Computed values

HSE06-D3(BJ)//r2SCAN+rVV10 with a CCSD(T) cluster correction run on β-Si3N4(0001) with 6.0 NH2 and 6.0 NH per nm², etch step (*N)2(*NH)SiH + HF(g) + H2O(g) → (*N)2SiHF···*NH2 + H2O(g) (HF adding across the Si-N back bond (to *NH), with H2O as the proton's relay), 1.50 nm² cell (remark: not checked against measurements) finished: co-adsorption energy of both molecules before reaction (negative if bound) = -0.99 eV, reaction energy (from the separated reactants to the separated products) = 0.06 eV, reaction energy (from the separated reactants to the adsorbed products, before desorption) = -0.50 eV, desorption energy of the gaseous product = 0.56 eV
r2SCAN+rVV10 run on amorphous SiO2 with an OH coverage of 4.1 nm⁻², etch step (*O)2SiF2 + HF(g) + HF(g) → (*O)SiF3 + *OH + HF(g) (HF breaking the Si-O back bond, with a second HF as the proton's relay), starting geometry around one Si atom: Si-F bonds of 1.58 and 1.58 Å, Si-O bonds of 1.59 and 1.61 Å, in a cell of 1.45 nm² (remark: not checked against measurements; one patch of a glass that a learned potential made; one site of one small amorphous model; the reference surface relaxed to a lower form; the surface is metastable, as it has a lower form) finished: co-adsorption energy of both molecules before reaction (negative if bound) = -1.13 eV, reaction energy (from the separated reactants to the separated products) = -0.31 eV, reaction energy (from the separated reactants to the separated products, at the best site found) = -0.53 eV, reaction energy (from the separated reactants to the adsorbed products, before desorption) = -1.05 eV
r2SCAN+rVV10 run on Si(110), with one H on each top Si atom, etch step (*Si)(*SiH)2SiH + HF(g) + HF(g) → (*Si)(*SiH)2SiF + HF(g) + H2(g) (HF replacing H, with a second HF as the proton's relay), 1.25 nm² cell (remark: not checked against measurements) finished: co-adsorption energy of both molecules before reaction (negative if bound) = -0.55 eV, reaction energy (from the separated reactants to the separated products) = -1.01 eV, reaction energy (from the separated reactants to the adsorbed products, before desorption) = -1.35 eV, desorption energy of both gaseous products = 0.34 eV
HSE06-D3(BJ)//r2SCAN+rVV10 with a ωB97M-V cluster correction run on Si0.5Ge0.5(100)-(2×1):H (one H per dimer atom), etch step (*Ge)2(*GeH)Si(OH) + H2O(g) + H2O(g) → (*Ge)2Si(OH)2 + *GeH2 + H2O(g) (H2O breaking the Si-Ge dimer bond, with a second H2O as the proton's relay), 1.22 nm² slab cell, reaction at the Si with starting bonds of 1.66 Å to O and 2.39, 2.39 and 2.46 Å to Ge, of which the 2.46 Å one is cleaved (remark: not checked against measurements; one random arrangement of the alloy) finished: co-adsorption energy of both molecules before reaction (negative if bound) = -0.84 eV, reaction energy (from the separated reactants to the separated products) = -1.04 eV, reaction energy (from the separated reactants to the adsorbed products, before desorption) = -1.24 eV, desorption energy of the gaseous product = 0.20 eV
rev-vdW-DF2//r2SCAN+rVV10 run on Ge(110), with one H on each top Ge atom, etch step (*Ge)(*GeH)2GeH + HF(g) + HF(g) → (*Ge)(*GeH)2GeF + HF(g) + H2(g) (HF replacing H, with a second HF as the proton's relay), 1.36 nm² cell (remark: not checked against measurements) finished: co-adsorption energy of both molecules before reaction (negative if bound) = -0.48 eV, reaction energy (from the separated reactants to the separated products) = -0.44 eV, reaction energy (from the separated reactants to the adsorbed products, before desorption) = -0.92 eV, desorption energy of both gaseous products = 0.48 eV
r2SCAN+rVV10 run on fluorinated monoclinic HfO2(001), with 7.6 bridging F per nm², etch step *HfF2 + *O + HF(g) + H2O(g) → *HfF2-F + *O-H + H2O(g) (HF splitting its H-F bond over HfF2 and O, with H2O as the proton's relay), 1.06 nm² cell (remark: not checked against measurements; the surface is metastable, as it has a lower form) finished: co-adsorption energy of both molecules before reaction (negative if bound) = -2.10 eV, reaction energy (from the separated reactants to the separated products) = -1.67 eV, reaction energy (from the separated reactants to the adsorbed products, before desorption) = -2.35 eV, desorption energy of the gaseous product = 0.67 eV